Computed values

Crystal & Case & Theory & Remark & Result \\
\hline
equilibrium in water between reactants [NbO(OH)4(H2O)]⁻ + H4SiO4 and products [NbO(H3SiO4)(OH)3(H2O)]⁻ + H2O & ligand, in any protonation state: silicate & LC-ωPBE-D3(BJ)/SMD//B3LYP-D4 with no outer waters & not checked against measurements, and ωB97M-V/SMD's mean absolute error on binding constants is 8.1 log units & log K at 25 °C 4.7 \\
aqueous equilibrium [ZrCl(OH)(H2O)6]²⁺ + Cl⁻ + H⁺ ⇌ [ZrCl2(H2O)6]²⁺ + H2O & - & ωB97M-V/SMD//B3LYP-D4 with no outer waters and a literature proton hydration energy & not checked against measurements, and ωB97M-V/SMD's mean absolute error on binding constants is 8.1 log units & log K at 25 °C -0.2; standard molar Gibbs energy of reaction at 25 °C 1.0 kJ mol⁻¹ \\
reaction of [Ge(HO2)2(OH)4]²⁻ with H2O2 in water to give [Ge(HO2)3(OH)3]²⁻ and H2O & ligand, in any protonation state: peroxide & ωB97M-V/SMD//B3LYP-D4 with 12 explicit outer waters plus a DLPNO-CCSD(T) correction found without them & not checked against measurements, and ωB97M-V/SMD's mean absolute error on binding constants is 1.8 log units & log K at 25 °C -1.0 \\
reaction of [SiO2(OH)2]²⁻ with C2H5NO2 in water to give [SiO(C2H3NO2)(OH)2]²⁻ and H2O & ligand, in any protonation state: acetohydroxamate & DLPNO-CCSD(T)/CBS//B3LYP-D4 plus ωB97M-V/SMD solvation with no outer waters & not checked against measurements, and ωB97M-V/SMD's mean absolute error on binding constants is 8.1 log units & log K at 25 °C 6.7 \\
substitution equilibrium [Si(C6H4O2)2(OH)2]²⁻ + C6H6O2 ⇄ [Si(C6H4O2)3]²⁻ + 2 H2O in aqueous medium & ligand, in any protonation state: catecholate & PBE0-D3(BJ)/SMD//B3LYP-D4 with no outer waters & not checked against measurements, and ωB97M-V/SMD's mean absolute error on binding constants is 8.1 log units & log K at 25 °C 9.3 \\
aqueous equilibrium [MoO(OH)3(H2O)] + Cl⁻ + H⁺ ⇌ [MoOCl(OH)2(H2O)2] & - & ωB97M-V/SMD//B3LYP-D4 with 12 explicit outer waters & not checked against measurements, and ωB97M-V/SMD's mean absolute error on binding constants is 1.8 log units & log K at 25 °C 1.8; standard molar Gibbs energy of reaction at 25 °C -10.0 kJ mol⁻¹ \\
reaction of [As(OH)3] with C3H4O4 in water to give [As(C3H3O4)(OH)2] and H2O & ligand, in any protonation state: malonate & ωB97M-V/SMD//B3LYP-D4 with 12 explicit outer waters & not checked against measurements, and ωB97M-V/SMD's mean absolute error on binding constants is 1.8 log units; a structure keeps a stray imaginary mode & log K at 25 °C -1.6; standard molar Gibbs energy of reaction at 25 °C 8.9 kJ mol⁻¹ \\
equilibrium in water between reactants [TeO(OH)5]⁻ + C2H5NO2 and products [TeO(C2H4NO2)(OH)4]⁻ + H2O & ligand, in any protonation state: glycinate & PBE0-D3(BJ)/SMD//B3LYP-D4 with no outer waters & not checked against measurements, and ωB97M-V/SMD's mean absolute error on binding constants is 8.1 log units & log K at 25 °C -2.2 \\
equilibrium in water between reactants [MoO3(OH)]⁻ + H2O2 and products [MoO2(O2)(OH)]⁻ + H2O & ligand, in any protonation state: peroxide & DLPNO-CCSD(T)/CBS//B3LYP-D4 plus ωB97M-V/SMD solvation with no outer waters & not checked against measurements, and ωB97M-V/SMD's mean absolute error on binding constants is 8.1 log units & log K at 25 °C 4.6 \\
[SiO2(OH)2]2- + C3H4O4 = [Si(C3H2O4)(OH)4]2- (aqueous) & ligand, in any protonation state: malonate & ωB97M-V/SMD//B3LYP-D4 with 12 explicit outer waters & not checked against measurements, and ωB97M-V/SMD's mean absolute error on binding constants is 1.8 log units; a species often fell apart among outer waters & log K at 25 °C 6.2; standard molar Gibbs energy of reaction at 25 °C -35.1 kJ mol⁻¹ \\
equilibrium in water between reactants [Si(C2H4NO2)(OH)4]⁻ + C2H5NO2 and products [Si(C2H4NO2)2(OH)3]⁻ + H2O & ligand, in any protonation state: glycinate & DLPNO-CCSD(T)/CBS//B3LYP-D4 plus ωB97M-V/SMD solvation with no outer waters & not checked against measurements, and ωB97M-V/SMD's mean absolute error on binding constants is 8.1 log units & log K at 25 °C -4.3 \\
equilibrium in water between reactants [MoO3(OH)]⁻ + C2H5NO2 and products [MoO3(C2H4NO2)]⁻ + H2O & ligand, in any protonation state: acetohydroxamate & ωB97M-V/SMD//B3LYP-D4 with 12 explicit outer waters & not checked against measurements, and ωB97M-V/SMD's mean absolute error on binding constants is 1.8 log units & log K at 25 °C 3.2; standard molar Gibbs energy of reaction at 25 °C -18.3 kJ mol⁻¹ \\
reaction of [WO4]²⁻ with H2O2 in water to give [WO3(O2)]²⁻ and H2O & ligand, in any protonation state: peroxide & DLPNO-CCSD(T)/CBS//B3LYP-D4 plus ωB97M-V/SMD solvation with no outer waters & not checked against measurements, and ωB97M-V/SMD's mean absolute error on binding constants is 8.1 log units & log K at 25 °C 4.1 \\
[MoO2(OH)2(H2O)](aq) + HF ⇌ [MoO2F(OH)(H2O)2](aq) & - & ωB97M-V/SMD//B3LYP-D4 with 12 explicit outer waters & not checked against measurements, and ωB97M-V/SMD's mean absolute error on binding constants is 1.8 log units & log K at 25 °C 5.9; standard molar Gibbs energy of reaction at 25 °C -33.8 kJ mol⁻¹ \\
substitution equilibrium [Hf(OH)6]²⁻ + C3H4O4 ⇄ [Hf(C3H2O4)(OH)4]²⁻ + 2 H2O in aqueous medium & ligand, in any protonation state: malonate & LC-ωPBE-D3(BJ)/SMD//B3LYP-D4 with no outer waters & not checked against measurements, and ωB97M-V/SMD's mean absolute error on binding constants is 8.1 log units & log K at 25 °C 22.0 \\
[SiF2(OH)2](aq) + HF ⇌ [SiF3(OH)(H2O)](aq) & - & ωB97M-V/C-PCM//B3LYP-D4 with no outer waters & not checked against measurements, and ωB97M-V/SMD's mean absolute error on binding constants is 8.1 log units & log K at 25 °C 0.3 \\
binding of neutral C4H7NO4 to [TaO(OH)3(H2O)2] in water yielding [Ta(C4H5NO4)(OH)3] and 3 H2O & ligand, in any protonation state: iminodiacetate & ωB97M-V/SMD//B3LYP-D4 with no outer waters & not checked against measurements, and ωB97M-V/SMD's mean absolute error on binding constants is 8.1 log units & log K at 25 °C 14.1; standard molar Gibbs energy of reaction at 25 °C -80.5 kJ mol⁻¹ \\
[HfCl3(OH)3]²⁻ + H⁺ + Cl⁻ ⇌ [HfCl4(OH)2]²⁻ + H2O in water & - & r²SCAN-D4/SMD//B3LYP-D4 with no outer waters and a literature proton hydration energy & not checked against measurements, and ωB97M-V/SMD's mean absolute error on binding constants is 8.1 log units & log K at 25 °C 9.9 \\
reaction of [SnF(OH)3(H2O)2] with HF in water to give [SnF2(OH)2(H2O)2] and H2O & - & PBE0-D3(BJ)/SMD//B3LYP-D4 with no outer waters & not checked against measurements, and ωB97M-V/SMD's mean absolute error on binding constants is 8.1 log units & log K at 25 °C 6.5 \\
binding of neutral C2H2O4 to [TaO(OH)3(H2O)2] in water yielding [Ta(C2O4)(OH)3(H2O)] and 2 H2O & ligand, in any protonation state: oxalate & ωB97M-V/SMD//B3LYP-D4 with 12 explicit outer waters plus a DLPNO-CCSD(T) correction found without them & not checked against measurements, and ωB97M-V/SMD's mean absolute error on binding constants is 1.8 log units & log K at 25 °C 3.0 \\
reaction of [Si(C2H4NO2)(OH)3] with C2H5NO2 in water to give [Si(C2H4NO2)2(OH)2] and H2O & ligand, in any protonation state: glycinate & r²SCAN-D4/SMD//B3LYP-D4 with no outer waters & not checked against measurements, and ωB97M-V/SMD's mean absolute error on binding constants is 8.1 log units & log K at 25 °C 0.4 \\
ligand-exchange equilibrium [Zr(OH)2(H2O)6]²⁺ + H2O2 ⇌ [Zr(O2)(H2O)6]²⁺ + 2 H2O in water & ligand, in any protonation state: peroxide & r²SCAN-D4/SMD//B3LYP-D4 with no outer waters & not checked against measurements, and ωB97M-V/SMD's mean absolute error on binding constants is 8.1 log units & log K at 25 °C 6.7 \\
aqueous speciation reaction [SnCl3(OH)(H2O)2] + Cl⁻ + H⁺ = [SnCl4(H2O)2] + H2O & - & ωB97M-V/SMD//B3LYP-D4 with 12 explicit outer waters & not checked against measurements, and ωB97M-V/SMD's mean absolute error on binding constants is 1.8 log units & log K at 25 °C 0.6; standard molar Gibbs energy of reaction at 25 °C -3.3 kJ mol⁻¹ \\
reaction of [HfF2(OH)4]²⁻ with HF in water to give [HfF3(OH)3]²⁻ and H2O & - & ωB97M-V/C-PCM//B3LYP-D4 with no outer waters & not checked against measurements, and ωB97M-V/SMD's mean absolute error on binding constants is 8.1 log units & log K at 25 °C 12.8 \\